Simulation summary

When a Cl atom (in BCl2; bonded to B; one of 2 alike) of reacted BCl3 (split into BCl2 (on C) and Cl (on C)) on bare (100) face of diamond, reconstructed 2×1 with symmetric dimers (adsorbate coverage of 0.99 per nm²) is calculated with HSE06 ΔSCF on r²SCAN+rVV10 geometries (remark: not checked against measurements; other products may be lower), the Cl 2p3/2 XPS chemical shift referenced to the Cl atom bonded to B in the free BCl3 molecule is -1.35 eV.

We ran harmonic transition-state theory on r²SCAN+rVV10//rev-vdW-DF2 on the reaction Ru(chd)(CO)3* → Ru(cyclo[CH2CHCHCHCHCH])(CO)3* + H* on Al-terminated RuAl(100) precovered with 14.9 Al per nm² (1.61 nm² cell, chd: 1,3-cyclohexadiene) (remark: the same calculation in rev-vdW-DF2 missed its lab check on clean surfaces' barriers; the surface itself rearranges; the layer is metastable; may be too fast, as any rise to the separated fragments isn't counted) and found that its lg(k_fwd/s⁻¹) at 200 °C is -3.4, its lg(k_fwd/s⁻¹) at 300 °C is -0.4 and its lg(k_fwd/s⁻¹) at 400 °C is 1.7.